[HSE06] interstitial H near the interface of SiO2 on Si0.75Ge0.25(110) strained to Si, 0.1 Å into the Si0.75Ge0.25 from interface 2, bonded to 2 Si at charge +1, bonded to 1 Si at charge -1 (remark: one site in one model; a metastable level; this method missed its lab check; includes rebonding): vertical level above valence band of Si0.75Ge0.25 (charge -1 to 0) = -0.05 eV, relaxation energy after the vertical transition (charge -1 to 0) = 0.30 eV, mass-weighted displacement ΔQ between the charge states (0/-1) = 3.7 amu^½ Å